Calculated properties

With r2SCAN, we obtain for oxygen interstitial (O_i) in a-In-Ga-Zn-O with In:Ga:Zn = 2:3:1 (at a site where it rests at charge 0 as a peroxide ion, with O bonded to Ga at 2.11 Å, In at 2.20 Å, In at 2.54 Å, and O bonded to Ga at 2.16 Å, In at 2.17 Å, In at 2.48 Å) (remark: a learned potential made the glass; not checked against measurements, and a related check on crystals missed; a single hole may be bound too weakly; one site in one model; includes a lasting rearrangement of the glass; a lower form of another sort isn't counted) a transition level ε(0/1-) measured down from the CBM of 0.68 eV, a transition level ε(1-/2-) measured down from the CBM of 1.38 eV, a transition level ε(0/1-) measured from the VBM of 1.02 eV and a transition level ε(1-/2-) measured from the VBM of 0.33 eV.